First-principles data

With r²SCAN, we obtain for an O atom (bonded to 2 Ga and 1 Zn; 1.85 Å from the defect) at an O vacancy (charge +2; the missing O was bonded to 2 Ga and 1 Zn; nearest metals Ga at 1.6 Å, Ga at 2.0 Å, Zn at 2.4 Å, Ga at 3.3 Å and Zn at 3.3 Å) in a-InGaZnO (In:Ga:Zn = 1:3:6) (remark: such values missed their lab check; a learned potential made the glass; includes a lasting rearrangement of the glass) a C_Q(¹⁷O) of -4.58 MHz and an EFG tensor asymmetry of 0.61.
With r²SCAN, we obtain for an O atom (bonded to 1 In and 2 Ga; 2.80 Å from the defect) at interstitial H (charge -1; as a hydroxyl; nearest metals Ga at 2.3 Å, Ga at 2.4 Å, In at 2.8 Å, In at 3.0 Å and In at 3.1 Å) in amorphous In-Ga oxide (In:Ga = 3:1) (remark: such values missed their lab check; a learned potential made the glass; it may ionize in a larger cell; metals trap two of the electrons, and in HSE06 such forms are almost never as stable as charge +1) a C_Q(¹⁷O) of -4.16 MHz and an EFG tensor asymmetry of 0.24.
With r²SCAN, we obtain for an O atom (bonded to 2 In and 1 Ga; 2.66 Å from the defect) at an O vacancy holding two H (charge +2; as one H on metal and a hydroxyl; the missing O was bonded to 2 In and 2 Zn; nearest metals Zn at 1.9 Å, In at 2.2 Å, In at 2.5 Å, Zn at 2.6 Å and Ga at 3.3 Å) in a-InGaZnO (In:Ga:Zn = 1:1:2) (remark: such values missed their lab check; a learned potential made the glass) a C_Q(¹⁷O) of 4.96 MHz and an EFG tensor asymmetry of 0.45.
Calculations on an O atom (bonded to 3 Ga; 3.86 Å from the defect) at an O vacancy holding one H (charge +1; as H on metal; the missing O was bonded to 3 Ga; nearest metals Ga at 1.9 Å, Ga at 2.0 Å, Ga at 2.4 Å, Ga at 2.8 Å and Ga at 3.6 Å) in Ga₂O₃ (amorphous) with HSE06 on r²SCAN geometries (remark: such values missed their lab check; a learned potential made the glass) yield a C_Q(¹⁷O) of 6.15 MHz.
With r²SCAN, we obtain for an O atom (bonded to 1 In and 2 Ga; 3.93 Å from the defect) at an O vacancy (charge 0; the missing O was bonded to 1 In and 2 Ga; nearest metals Ga at 1.8 Å, In at 1.8 Å, Ga at 2.6 Å, Ga at 3.3 Å and Ga at 3.3 Å) in a-InGaZnO (In:Ga:Zn = 1:4:1) (remark: such values missed their lab check; a learned potential made the glass) a C_Q(¹⁷O) of 6.15 MHz and an EFG tensor asymmetry of 0.30.
With HSE06 on r²SCAN geometries, we obtain for an O atom (bonded to 3 In and 1 Zn; 2.46 Å from the defect) at an O vacancy holding two H (charge 0; as two H on metals; the missing O was bonded to 1 In and 2 Ga; nearest metals Ga at 2.0 Å, Ga at 2.2 Å, In at 2.7 Å, In at 3.4 Å and In at 3.6 Å) in a-InGaZnO (In:Ga:Zn = 3:1:1) (remark: such values missed their lab check; a learned potential made the glass; the sign means little, as η is near 1) a C_Q(¹⁷O) of 2.79 MHz.
Calculations on an O atom (bonded to 3 In; 3.07 Å from the defect) at interstitial H (charge +1; as a hydroxyl; nearest metals In at 2.5 Å, In at 2.5 Å, In at 2.6 Å, In at 2.9 Å and Ga at 3.0 Å) in amorphous In-Ga-O with In:Ga = 2:1 with HSE06 on r²SCAN geometries (remark: such values missed their lab check; a learned potential made the glass) yield a C_Q(¹⁷O) of 2.83 MHz.
With r²SCAN, we obtain for an O atom (bonded to 3 Ga; 3.53 Å from the defect) at an O vacancy with one H 4.0 Å away (charge +1; as H on metal; the missing O was bonded to 3 Ga; the metals nearest to the vacant site are Ga at 1.7 Å, Ga at 2.1 Å, Ga at 2.4 Å, Ga at 3.0 Å and Ga at 3.4 Å) in amorphous Ga-Zn oxide (Ga:Zn = 5:1) (remark: such values missed their lab check; a learned potential made the glass; includes a lasting rearrangement of the glass) a C_Q(¹⁷O) of 5.85 MHz and an EFG tensor asymmetry of 0.29.
With LAK on r²SCAN geometries, we obtain for an O atom (bonded to 4 In; 2.90 Å from the defect) at an O vacancy with one H 2.9 Å away (charge -1; as H on metal; the missing O was bonded to 3 In and 1 Zn; the metals nearest to the vacant site are In at 1.9 Å, In at 2.1 Å, Zn at 2.2 Å, In at 2.2 Å and In at 3.6 Å) in a-InGaZnO (In:Ga:Zn = 4:1:1) (remark: such values missed their lab check; a learned potential made the glass; it may ionize in a larger cell; metals trap two of the electrons, and in HSE06 such forms are almost never as stable as charge +1) a C_Q(¹⁷O) of 0.99 MHz.
Calculations on an O atom (neighbours Zn at 1.95 Å (which has 4 O), In at 2.09 Å (5 O), In at 2.16 Å (6 O), In at 2.23 Å (5 O); 2.56 Å from the defect) at an O vacancy holding one H (charge +1; as H on metal; the missing O was bonded to 3 In and 1 Zn; nearest metals Zn at 1.8 Å, In at 2.2 Å, In at 2.3 Å, In at 2.8 Å and In at 2.9 Å) in amorphous In-Zn oxide (In:Zn = 1:1) with r²SCAN (remark: such values missed their lab check; a learned potential made the glass) yield a C_Q(¹⁷O) of -1.77 MHz and an EFG tensor asymmetry of 0.83.
With LAK on r²SCAN geometries, we obtain for an O atom (bonded to 3 In and 1 Ga at 2.05 to 2.23 Å) in a-InGaZnO (In:Ga:Zn = 2:1:1) (defect-free, quenched sample 8) (remark: such values missed their lab check; a learned potential made the glass) a C_Q(¹⁷O) of 2.88 MHz.
Calculations on an O atom (bonded to 1 In, 1 Ga and 2 Zn; 2.74 Å from the defect) at two interstitial H from a split H2 (charge 0; as one H on metal and a hydroxyl; the metals nearest to either H are Zn at 1.6 Å, Ga at 2.4 Å, Zn at 2.5 Å, Ga at 2.6 Å and Zn at 2.7 Å) in low-density a-InGaZnO₄ model with ρ = 5.53 g·cm⁻³ with HSE06 on r²SCAN geometries (remark: such values missed their lab check; a learned potential made the glass) yield a C_Q(¹⁷O) of -3.39 MHz.